Relaxed structures from a DFT study of Cr on Al's site at the threading screw (c-type) dislocation in AlN (P63mc)

They can include metastable forms and reference structures, such as a clean host or a free molecule. Learned potentials proposed many of the starting structures, and made any amorphous part.

The defect in the dipole's cell (Al335CrN336, net moment 3 μB), relaxed in r2SCAN:
672
Lattice="17.0646 -18.8737 2.4891 20.2065 18.8737 -2.4891 0 0 9.9566" pbc="T T T"
N 26.642 11.684 -1.415
N 17.376 11.672 -1.332
N 15.842 14.323 -1.325
N 20.457 11.693 -1.205
N 23.551 11.694 -1.234
N 18.905 14.406 -1.098
Al 14.231 9.887 -1.027
N 22.002 14.404 -1.046
Al 26.67 9.883 -0.871
Al 15.803 7.222 -0.826
Al 17.352 9.883 -0.767
Al 15.796 12.539 -0.826
N 20.439 17.109 -0.788
Al 25.118 7.19 -0.745
Al 20.453 9.887 -0.654
Al 23.56 9.888 -0.689
Al 25.116 12.58 -0.673
Al 17.351 4.503 -0.558
Al 18.903 7.189 -0.648
Al 22.01 7.189 -0.621
Al 18.896 12.585 -0.623
Al 22.005 12.585 -0.572
Al 20.458 4.495 -0.468
Al 23.577 4.49 -0.522
Al 17.33 15.271 -0.511
Al 20.446 15.277 -0.385
Al 18.909 1.808 -0.233
Al 22.023 1.804 -0.225
N 34.366 1.809 -0.236
N 4.91 4.506 -0.107
N 31.202 1.857 0.026
Al 1.795 0.884 0.094
Al 4.893 0.884 0.093
Al 35.952 0.88 0.148
N 7.978 4.614 0.096
Al 14.122 -0.921 0.199
N 9.333 2.074 0.172
N 32.835 4.521 0.225
Al 26.567 -0.933 0.283
Al 7.937 0.929 0.251
Al 32.768 0.901 0.286
N 9.598 7.206 0.4
Al 15.771 -3.577 0.494
Al 25.079 -3.599 0.518
Al 6.451 3.596 0.482
N 11.156 9.891 0.54
N 11.067 -4.497 0.602
N 11.159 4.502 0.587
N 29.784 -4.507 0.654
Al 29.68 -1.522 0.723
Al 11.064 1.501 0.672
N 29.717 4.504 0.691
Al 12.668 -3.525 0.825
Al 7.978 6.349 0.806
N 12.711 7.204 0.757
Al 26.599 -6.352 0.886
Al 28.069 -3.785 0.932
Al 31.317 3.531 0.914
Al 9.447 3.771 0.881
N 28.19 7.193 0.884
N 14.259 9.902 0.875
N 12.875 1.96 1.038
N 26.633 9.878 1.029
N 7.976 -4.484 1.058
N 31.489 -1.964 1.099
N 26.626 4.485 1.127
N 14.284 4.553 1.095
N 15.819 7.212 1.075
N 17.361 9.904 1.132
N 15.803 12.612 1.068
Al 11.132 -6.281 1.181
N 9.559 -1.736 1.224
Al 11.119 6.304 1.165
N 25.086 7.186 1.152
N 20.451 9.896 1.247
N 23.542 9.896 1.211
N 25.089 12.597 1.229
Al 9.573 -8.986 1.323
Al 29.74 -6.299 1.262
N 4.897 -4.474 1.349
N 28.205 1.737 1.269
N 17.35 4.473 1.342
Al 29.782 6.285 1.287
N 18.904 7.183 1.252
N 21.998 7.183 1.28
Al 12.674 8.999 1.314
N 18.903 12.61 1.276
N 21.996 12.603 1.328
N 20.448 4.472 1.434
N 23.548 4.473 1.382
N 17.344 15.319 1.379
Al 9.563 -3.616 1.514
N 6.424 -1.773 1.53
Al 28.222 8.983 1.47
Al 14.221 11.695 1.468
N 20.443 15.305 1.513
Al 8.015 -6.298 1.554
Al 31.326 -3.68 1.626
N 34.379 -1.744 1.65
N 15.774 1.748 1.578
N 25.076 1.771 1.565
Al 28.215 3.614 1.575
Al 12.706 3.681 1.557
Al 14.238 6.344 1.573
Al 26.665 6.296 1.64
Al 15.787 9.009 1.618
N 3.342 -1.768 1.673
N 18.886 1.768 1.668
N 21.992 1.768 1.677
Al 25.105 8.983 1.72
Al 17.334 11.696 1.746
Al 26.651 11.653 1.668
Al 15.746 14.415 1.731
Al 17.337 6.297 1.811
Al 18.893 8.991 1.798
Al 22.001 8.988 1.835
Al 23.552 11.684 1.844
Al 6.465 -3.608 1.918
Al 15.776 3.607 1.913
Al 20.447 6.292 1.911
Al 23.556 6.292 1.861
Al 20.443 11.688 1.871
N 17.307 -0.93 1.99
N 20.429 -0.925 1.98
N 23.53 -0.933 2.012
N 1.789 0.925 1.995
N 4.895 0.931 1.998
N 35.938 0.93 2.042
Al 25.113 3.605 1.961
Al 18.873 14.388 1.978
Al 21.994 14.38 2.03
Al 3.352 -3.599 2.079
N 14.099 -0.975 2.119
N 26.56 -0.942 2.146
N 7.942 0.943 2.116
Al 18.888 3.6 2.073
Al 22 3.599 2.088
Al 7.877 -0.884 2.226
Al 10.666 -0.714 2.204
Al 29.35 0.737 2.225
Al 14.141 0.947 2.186
N 32.732 0.955 2.209
N 18.863 -14.376 2.335
N 18.874 -3.611 2.259
N 21.987 -3.614 2.276
Al 32.721 -0.979 2.295
Al 4.886 -0.91 2.339
Al 17.321 0.91 2.334
Al 26.536 0.885 2.259
Al 20.423 17.071 2.28
N 15.741 -14.373 2.431
N 20.43 -6.295 2.438
N 15.755 -3.617 2.39
N 25.096 -3.624 2.424
Al 1.788 -0.909 2.381
Al 35.935 -0.911 2.386
Al 20.436 0.909 2.366
Al 23.534 0.907 2.354
N 10.972 1.002 2.434
N 6.47 3.622 2.388
N 17.313 -11.687 2.518
N 20.424 -11.68 2.486
N 18.873 -8.989 2.521
N 17.32 -6.298 2.492
N 23.544 -6.305 2.534
N 29.563 -0.992 2.452
N 23.521 -11.648 2.604
N 15.767 -8.998 2.635
N 21.98 -8.979 2.552
N 14.202 -11.67 2.698
N 25.099 -8.998 2.733
N 14.209 -6.335 2.693
N 12.638 -3.678 2.73
Al 15.745 -1.766 2.728
Al 18.873 -1.781 2.664
Al 21.98 -1.783 2.68
Al 3.345 1.782 2.678
N 9.552 3.698 2.741
N 8.024 6.327 2.706
N 26.644 -6.328 2.786
N 28.167 -3.699 2.79
Al 25.057 -1.789 2.804
Al 6.429 1.786 2.776
Al 34.377 1.759 2.796
N 31.285 3.673 2.82
Al 17.313 -15.296 2.881
Al 20.417 -15.296 2.858
N 12.643 -8.987 2.89
Al 20.43 -4.478 2.912
Al 18.874 -12.597 3.035
N 11.078 -11.672 3.001
Al 17.33 -4.477 2.967
Al 23.53 -4.486 2.996
Al 28.09 -1.854 3.05
Al 9.49 1.853 3.047
Al 4.904 4.485 2.969
Al 14.208 -15.297 3.054
Al 15.772 -12.595 3.14
Al 21.968 -12.587 3.081
Al 17.333 -9.898 3.147
Al 20.426 -9.888 3.108
Al 18.882 -7.184 3.071
Al 21.975 -7.178 3.097
N 11.084 -6.298 3.083
N 11.16 6.279 3.065
Al 23.513 -9.872 3.222
N 9.534 -8.986 3.221
Al 15.792 -7.201 3.195
N 29.777 -6.274 3.163
Al 14.244 -4.535 3.177
Al 7.975 4.524 3.227
N 29.738 6.302 3.189
N 12.712 8.976 3.214
Al 14.231 -9.885 3.329
Al 25.069 -7.201 3.277
Al 26.598 -4.524 3.283
Al 12.727 -1.955 3.315
Al 32.89 4.535 3.262
Al 12.673 -12.578 3.387
N 9.421 -3.722 3.383
Al 31.383 1.948 3.405
N 28.192 8.991 3.37
N 14.266 11.681 3.366
Al 26.634 -9.877 3.472
Al 12.68 -7.197 3.48
N 7.955 -6.328 3.455
N 31.288 -3.515 3.511
N 12.674 3.526 3.455
N 28.086 3.706 3.451
N 14.252 6.275 3.467
N 26.614 6.324 3.542
Al 9.566 7.195 3.47
N 15.81 8.98 3.516
Al 11.123 -9.891 3.627
Al 28.187 -7.186 3.579
N 25.082 8.993 3.62
Al 11.126 9.893 3.619
N 17.365 11.687 3.641
N 26.634 11.672 3.569
N 15.832 14.401 3.615
Al 11.1 -4.509 3.668
Al 11.075 4.498 3.684
N 17.351 6.27 3.71
N 18.906 8.978 3.698
N 21.998 8.983 3.736
N 23.547 11.699 3.745
Al 9.566 -7.205 3.84
Al 29.703 -4.484 3.755
N 6.424 -3.575 3.828
N 10.961 -1.373 3.799
N 15.791 3.564 3.804
Al 29.752 4.511 3.755
N 20.448 6.273 3.811
N 23.539 6.276 3.764
Al 12.665 7.193 3.846
N 20.454 11.692 3.773
N 29.627 1.315 3.871
N 25.081 3.571 3.871
N 18.907 14.4 3.881
N 22.006 14.405 3.932
N 3.333 -3.571 3.978
N 18.891 3.572 3.971
N 21.989 3.57 3.988
Al 28.218 7.204 3.954
Al 14.228 9.889 3.953
N 7.898 -0.868 4.073
N 14.134 0.867 4.101
N 26.558 0.857 4.112
Al 14.203 4.49 4.148
Al 26.662 9.878 4.111
Al 15.787 12.586 4.124
Al 7.964 -4.592 4.174
Al 9.284 -2.053 4.207
N 4.872 -0.877 4.239
N 32.712 -0.864 4.212
N 17.316 0.877 4.227
Al 26.62 4.581 4.238
Al 15.779 7.193 4.151
Al 25.095 7.215 4.235
Al 17.339 9.887 4.205
N 20.463 17.108 4.182
Cr 30.813 -1.616 4.326
N 1.779 -0.879 4.28
N 35.925 -0.874 4.278
N 20.434 0.879 4.265
N 23.528 0.873 4.255
Al 12.472 1.77 4.259
Al 27.946 2.031 4.26
Al 18.888 7.189 4.327
Al 20.446 9.888 4.324
Al 23.552 9.896 4.29
Al 25.115 12.583 4.305
Al 4.895 -4.502 4.427
Al 17.32 4.494 4.417
Al 21.998 7.192 4.358
Al 18.894 12.582 4.354
Al 22.003 12.586 4.406
Al 20.439 4.496 4.51
Al 23.547 4.498 4.46
Al 17.344 15.269 4.465
N 15.812 -1.823 4.623
N 18.903 -1.81 4.563
N 22.022 -1.81 4.582
N 3.371 1.808 4.579
Al 15.716 1.804 4.598
Al 20.453 15.276 4.589
Al 6.425 -1.808 4.667
N 25.172 -1.812 4.707
Al 34.318 -1.797 4.67
N 6.51 1.808 4.677
Al 18.87 1.806 4.738
Al 25.079 1.801 4.697
N 34.429 1.822 4.694
N 17.307 -15.262 4.781
N 20.422 -15.262 4.759
N 20.449 -4.497 4.813
Al 3.335 -1.807 4.756
Al 21.987 1.805 4.759
N 14.188 -15.262 4.949
N 18.875 -12.579 4.936
N 17.337 -4.505 4.866
N 23.574 -4.501 4.9
N 28.392 -1.853 4.919
N 9.692 1.856 4.904
N 4.934 4.497 4.872
N 15.759 -12.576 5.04
N 21.985 -12.57 4.982
N 17.329 -9.896 5.047
N 20.436 -9.883 5.009
N 18.887 -7.194 4.972
N 21.999 -7.186 4.998
N 23.544 -9.875 5.122
N 15.79 -7.224 5.094
N 14.269 -4.611 5.073
N 12.915 -2.07 5.148
Al 17.356 -0.882 5.062
Al 20.456 -0.885 5.057
Al 23.578 -0.884 5.098
Al 1.81 0.884 5.072
Al 4.927 0.881 5.081
Al 35.981 0.882 5.113
N 8.055 4.514 5.117
Al 17.3 -17.093 5.186
N 14.211 -9.875 5.228
N 25.114 -7.201 5.174
N 26.698 -4.511 5.175
Al 14.312 -0.926 5.225
Al 26.791 -0.924 5.207
Al 8.122 0.923 5.181
N 31.543 2.084 5.244
N 32.908 4.62 5.159
N 12.651 -12.537 5.278
Al 18.896 -3.577 5.338
Al 32.932 0.922 5.316
Al 18.869 -14.396 5.413
N 26.671 -9.887 5.371
N 12.65 -7.202 5.382
Al 22.002 -3.58 5.353
N 9.611 7.193 5.368
Al 15.766 -14.398 5.509
N 11.092 -9.884 5.528
N 28.241 -7.198 5.477
Al 20.439 -6.276 5.517
Al 15.797 -3.594 5.456
Al 25.111 -3.582 5.515
Al 6.475 3.579 5.476
N 11.158 9.881 5.519
Al 17.331 -11.697 5.595
Al 20.425 -11.688 5.564
Al 18.884 -8.986 5.598
Al 21.978 -8.976 5.633
Al 17.344 -6.284 5.567
Al 23.542 -6.279 5.616
N 11.089 -4.498 5.567
Al 11.184 -1.496 5.65
N 11.179 4.499 5.577
Al 23.513 -11.67 5.692
Al 15.797 -9 5.715
N 9.538 -7.196 5.741
N 29.819 -4.493 5.653
Al 29.824 1.51 5.743
N 29.731 4.509 5.658
N 12.707 7.189 5.743
Al 14.235 -11.673 5.77
Al 25.083 -8.986 5.811
Al 14.27 -6.345 5.786
Al 9.579 3.528 5.802
Al 8.018 6.293 5.777
Al 26.646 -6.292 5.857
Al 12.801 -3.767 5.859
Al 28.222 -3.527 5.862
N 28.187 7.211 5.855
N 14.262 9.88 5.852
Al 12.68 -8.991 5.967
N 9.373 -1.956 6.019
Al 31.444 3.78 5.952
N 14.272 4.485 6.031
N 15.813 7.187 6.047
N 26.644 9.902 6.011
N 15.845 12.544 6.025
Al 11.125 -11.677 6.087
Al 11.13 -6.298 6.147
N 7.964 -4.548 6.078
N 28.016 1.959 6.074
N 26.612 4.552 6.143
N 25.081 7.21 6.136
N 17.37 9.875 6.105
N 12.688 1.739 6.197
Al 11.116 6.283 6.155
N 18.907 7.176 6.228
N 20.456 9.891 6.225
N 23.545 9.905 6.19
N 25.102 12.609 6.205
Al 9.574 -8.989 6.298
Al 29.743 -6.275 6.252
N 4.897 -4.468 6.327
N 31.36 -1.681 6.335
N 17.35 4.475 6.32
Al 29.778 6.307 6.256
N 21.999 7.183 6.259
Al 12.676 8.985 6.292
N 18.916 12.597 6.257
N 22.005 12.604 6.306
N 20.453 4.47 6.412
N 23.549 4.471 6.36
Al 28.228 8.999 6.449
Al 14.239 11.669 6.435
N 17.378 15.3 6.374
Al 9.542 -3.676 6.539
Al 31.32 -3.577 6.543
N 15.823 1.775 6.502
Al 12.684 3.62 6.487
Al 14.233 6.3 6.526
N 20.466 15.304 6.488
Al 8.01 -6.338 6.556
N 34.456 -1.771 6.571
N 6.474 -1.745 6.563
N 25.121 1.744 6.595
N 18.904 1.769 6.64
Al 28.187 3.681 6.609
Al 26.659 6.341 6.641
Al 15.789 8.987 6.591
Al 26.675 11.688 6.646
N 3.362 -1.765 6.657
N 22.01 1.765 6.661
Al 25.11 9.004 6.702
Al 17.359 11.656 6.723
Al 15.84 14.283 6.729
Al 17.339 6.294 6.789
Al 23.56 6.293 6.84
Al 18.901 8.979 6.776
Al 22.007 8.989 6.813
Al 23.564 11.692 6.822
Al 6.471 -3.603 6.897
Al 15.782 3.61 6.89
Al 25.12 3.602 6.941
Al 20.451 6.289 6.89
Al 20.456 11.683 6.851
N 17.353 -0.929 6.968
N 20.46 -0.925 6.958
N 23.584 -0.935 6.992
N 1.815 0.926 6.973
N 4.939 0.932 6.976
N 35.98 0.933 7.019
Al 18.895 3.6 7.048
Al 18.908 14.374 6.959
Al 22.014 14.38 7.009
N 17.318 -17.063 7.086
Al 3.358 -3.597 7.06
N 26.803 -0.988 7.124
N 14.307 -0.939 7.09
N 8.147 0.978 7.101
Al 22.007 3.597 7.069
N 18.892 -3.611 7.238
Al 8.107 -0.944 7.169
Al 11.577 0.722 7.178
Al 14.368 0.887 7.199
Al 26.746 0.935 7.208
N 32.932 0.95 7.18
N 18.877 -14.377 7.314
N 22.006 -3.615 7.252
Al 4.926 -0.908 7.321
Al 33.004 -0.884 7.272
Al 30.255 -0.651 7.309
Al 17.36 0.912 7.309
Al 20.456 0.909 7.345
Al 23.57 0.906 7.34
Al 20.469 17.067 7.267
N 15.763 -14.366 7.409
N 20.44 -6.298 7.417
N 15.779 -3.619 7.362
N 25.125 -3.623 7.409
N 11.278 -0.994 7.409
Al 1.811 -0.908 7.359
Al 35.989 -0.91 7.36
N 6.491 3.618 7.371
N 17.324 -11.683 7.495
N 20.435 -11.684 7.465
N 18.881 -8.99 7.499
N 21.99 -8.988 7.532
N 17.331 -6.3 7.468
N 23.554 -6.303 7.515
N 29.891 1.056 7.538
N 23.545 -11.679 7.588
N 15.777 -8.987 7.614
Al 18.903 -1.781 7.645
N 14.225 -11.639 7.67
N 25.105 -9.005 7.708
N 14.226 -6.322 7.686
N 26.663 -6.341 7.747
N 12.697 -3.693 7.718
Al 15.818 -1.783 7.749
Al 22.011 -1.784 7.654
Al 25.143 -1.773 7.737
Al 3.372 1.782 7.653
Al 6.501 1.768 7.711
N 9.608 3.68 7.708
N 8.036 6.335 7.669
Al 20.432 -15.297 7.836
N 28.239 -3.684 7.764
Al 34.453 1.789 7.82
N 31.344 3.713 7.812
Al 17.327 -15.295 7.86
N 12.648 -8.977 7.868
Al 17.345 -4.482 7.942
Al 20.444 -4.479 7.89
Al 14.228 -15.279 8.015
Al 18.882 -12.598 8.014
N 11.089 -11.659 7.99
Al 18.889 -7.185 8.049
N 11.089 -6.273 8.048
Al 23.546 -4.481 7.979
Al 12.757 -1.847 8.022
Al 4.915 4.477 7.95
Al 15.783 -12.586 8.114
Al 21.98 -12.597 8.062
Al 17.339 -9.894 8.126
Al 20.432 -9.891 8.087
Al 21.984 -7.182 8.075
Al 31.409 1.876 8.125
N 11.163 6.299 8.056
Al 23.526 -9.89 8.198
N 9.539 -8.966 8.2
Al 15.803 -7.195 8.182
Al 25.08 -7.205 8.245
N 29.784 -6.306 8.152
Al 14.273 -4.519 8.204
Al 26.633 -4.539 8.213
Al 8.002 4.536 8.156
N 29.74 6.288 8.155
N 12.713 8.984 8.192
Al 14.242 -9.866 8.309
Al 28.161 -1.961 8.342
Al 9.519 1.958 8.295
Al 32.923 4.533 8.292
N 28.196 8.983 8.349
N 14.268 11.672 8.336
Al 12.712 -12.522 8.372
Al 26.636 -9.891 8.447
N 31.449 -3.721 8.422
N 9.574 -3.521 8.437
N 12.826 3.724 8.357
N 14.293 6.329 8.428
Al 12.684 -7.185 8.453
N 7.996 -6.269 8.451
N 28.225 3.532 8.505
N 26.65 6.276 8.536
Al 9.567 7.196 8.454
N 15.822 8.994 8.492
Al 11.126 -9.874 8.609
Al 28.19 -7.198 8.561
Al 11.147 4.511 8.643
N 25.095 8.982 8.6
Al 11.123 9.883 8.597
Al 11.173 -4.492 8.665
Al 29.78 -4.514 8.71
N 17.365 6.278 8.692
N 23.552 6.269 8.739
N 18.915 8.975 8.678
N 22.004 8.981 8.714
Al 9.584 -7.184 8.831
N 6.456 -3.56 8.788
N 11.284 1.376 8.776
N 15.823 3.577 8.8
N 25.11 3.56 8.833
Al 29.818 4.505 8.754
N 20.459 6.271 8.79
Al 12.681 7.205 8.813
N 29.909 -1.367 8.852
N 18.913 3.573 8.948
Al 28.232 7.193 8.943
N 3.356 -3.57 8.959
N 14.347 0.87 9.046
N 22.01 3.57 8.968
Al 8.046 -4.484 9.132
N 8.114 -0.864 9.085
N 32.973 -0.864 9.122
N 26.764 0.856 9.121
Al 14.283 4.594 9.147
Al 31.594 -2.056 9.247
Al 9.776 -1.766 9.244
N 4.931 -0.875 9.214
N 17.373 0.878 9.208
N 20.463 0.879 9.244
N 23.58 0.874 9.232
Al 12.962 2.055 9.182
Al 26.693 4.487 9.199
N 1.813 -0.879 9.258
N 35.994 -0.876 9.261
Al 28.439 1.757 9.266
Al 4.928 -4.49 9.402
N 18.872 -1.808 9.546
Al 6.532 -1.8 9.583
N 21.986 -1.813 9.553
N 25.072 -1.829 9.631
N 3.346 1.811 9.552
N 6.436 1.825 9.608
Al 15.821 1.81 9.638
Al 25.181 1.797 9.617
N 20.435 -15.262 9.735
Al 3.377 -1.804 9.727
N 15.734 -1.807 9.65
Al 34.443 -1.806 9.709
N 17.321 -15.26 9.76
N 17.311 -4.497 9.845
N 20.431 -4.498 9.791
N 14.211 -15.249 9.921
N 18.877 -12.576 9.914
N 23.543 -4.51 9.878
N 12.552 -1.854 9.88
N 15.764 -12.567 10.016
N 21.988 -12.578 9.962
N 17.322 -9.885 10.026
N 20.431 -9.885 9.987
N 18.875 -7.19 9.951
N 21.985 -7.191 9.975
Al 20.433 -0.884 10.035
N 23.535 -9.885 10.095
N 15.765 -7.194 10.079
N 25.085 -7.235 10.145
N 26.603 -4.626 10.107
N 14.19 -4.512 10.095
Al 17.317 -0.879 10.052
Al 23.529 -0.886 10.063
Al 17.328 -17.09 10.167
N 14.209 -9.868 10.209
N 27.952 -2.092 10.173
N 12.667 -12.539 10.271
N 26.665 -9.891 10.349
Al 18.878 -3.576 10.316
Al 21.981 -3.58 10.331
Al 18.879 -14.394 10.391
N 12.636 -7.191 10.351
Al 15.78 -14.386 10.485
Al 20.427 -11.689 10.542
N 11.091 -9.881 10.506
N 28.222 -7.21 10.464
Al 17.332 -6.276 10.55
Al 20.429 -6.276 10.495
Al 17.332 -11.689 10.574
Al 18.88 -8.982 10.577
Al 21.973 -8.979 10.608
Al 23.527 -6.288 10.588
Al 23.516 -11.676 10.661
Al 15.788 -8.982 10.695
N 9.54 -7.189 10.728
Al 14.243 -11.665 10.758
Al 25.07 -9.005 10.788
Al 14.229 -6.291 10.758
Al 12.677 -8.981 10.946
Al 11.127 -11.677 11.06
N 17.295 -17.063 12.068
